According to HSE06, As substituting for P (4-fold site) in UCuP2 in I4/mmm, tetragonal (x_As = 25%) has a density of states within about 0.4 eV of the Fermi level of 0.298 states/eV per atom, a spin polarisation near the Fermi level of 43.84 %, a net spin moment of the cell of 4.322 μB and a largest spin moment on one atom of 1.953 μB. According to r2SCAN+D3(BJ)-ATM, CaSb3 in C2/m has a density of states within about 0.4 eV of the Fermi level of 0.175 states/eV per atom. At the v2-sregTM level, Ge substituting for In in ScPtPdIn in F-43m, cubic (substitution level 1/8) shows a density of states within about 0.4 eV of the Fermi level of 0.484 states/eV per atom. According to r²SCAN, Si substituting for Ge in Fe6BGe2 in P-62m, hexagonal (substitution level 1/6) has a density of states within about 0.4 eV of the Fermi level of 0.441 states/eV per atom, a spin polarisation near the Fermi level of -61.69 %, a net spin moment of the cell of 40.91 μB and a largest spin moment on one atom of 2.540 μB. According to r²SCAN, a neutral Zn antisite on the Pt site (site 3 of 3) in Pt5PdZn2 in Pbam, orthorhombic (supercell size: 32 atoms) has a density of states within about 0.4 eV of the Fermi level of 0.719 states/eV per atom. According to HSE06, WMo5Al2 in P-4m2, tetragonal has a density of states within about 0.4 eV of the Fermi level of 0.365 states/eV per atom. At the LDA level, Sn3TeSe3 in P21/m shows a density of states within about 0.4 eV of the Fermi level of 0.375 states/eV per atom. According to rMS-RPBEl, AgGaAl5 in P4/mmm has a density of states within about 0.4 eV of the Fermi level of 0.395 states/eV per atom. At the PBEsol level, Cr substituting for Si (site 1 of 2) in Pt2Si in P-62m (11.1% Cr) shows a density of states within about 0.4 eV of the Fermi level of 0.378 states/eV per atom, a spin polarisation near the Fermi level of 39.61 %, a net spin moment of the cell of 2.239 μB and a largest spin moment on one atom of 2.262 μB. At the SOGGA level, HfTiTa2Ge2 in I4mm shows a density of states within about 0.4 eV of the Fermi level of 0.541 states/eV per atom. At the PBEsol level, a neutral Ti antisite on the Ga site in Ti5Ga2C3 in R-3m, rhombohedral (supercell size: 40 atoms) shows a density of states within about 0.4 eV of the Fermi level of 0.420 states/eV per atom. According to PBEsol, Ga substituting for Sb (4-fold site) in Sr2Ag4BiSb3 in C222, orthorhombic (substitution level 1/9) has a density of states within about 0.4 eV of the Fermi level of 0.274 states/eV per atom. At the N12 level, a neutral vacancy on the Cd sublattice (12-fold site) in MgZn2-type YbCd2 (supercell size: 36 atoms) shows a density of states within about 0.4 eV of the Fermi level of 0.480 states/eV per atom. According to PBEsol, a neutral vacancy on the Pt sublattice in RuPtNi2Al4 in P4mm, tetragonal (supercell size: 32 atoms) has a density of states within about 0.4 eV of the Fermi level of 0.415 states/eV per atom. According to HSE06, Te substituting for Se in Pd5HgSe in P4/mmm, tetragonal (substitution level 1/4) has a density of states within about 0.4 eV of the Fermi level of 0.243 states/eV per atom. At the r²SCAN level, In substituting for Sn in RuSn2 in I4/mcm, tetragonal (substitution level 1/16) shows a density of states within about 0.4 eV of the Fermi level of 0.632 states/eV per atom.